With ωB97M-V//ωB97X-D3(BJ), we obtain for gaseous GaMe2(NH3) (name: amminedimethylgallium) a Ga(4p) character of the attached electron's orbital after anion fragmentation of 36 %, a Ga(4s) character of the attached electron's orbital after anion fragmentation of 30 %, a C(2p) character of the attached electron's orbital after anion fragmentation of 16 %, a H(1s) character of the attached electron's orbital after anion fragmentation of 6 %, a C(2s) character of the attached electron's orbital after anion fragmentation of 4 % and an excess-electron MO character beyond the occupied free-atom AO shells in the dissociated anion of 6 %.
With ωB97M-V//ωB97X-D3(BJ), we obtain for gaseous GaH3(OMe2) (name: (dimethyl ether)trihydridogallium) (remark: the ion is at best metastable) a Ga(4p) character of the attached electron's orbital after anion fragmentation of 81 %, a Ga(4s) character of the attached electron's orbital after anion fragmentation of 9 %, a H(1s) character of the attached electron's orbital after anion fragmentation of 7 % and an excess-electron orbital RMS radius, dissociated anion of 2.2 Å.
With ωB97M-V//ωB97X-D3(BJ), we obtain for gaseous GaMe(OH2) (name: aqua(methyl)gallium) (remark: more diffuse functions might bind the anion more; the ion is at best metastable) a Ga(4p) character of the attached electron's orbital after anion fragmentation of 96 % and an excess-electron orbital RMS radius, dissociated anion of 2.7 Å.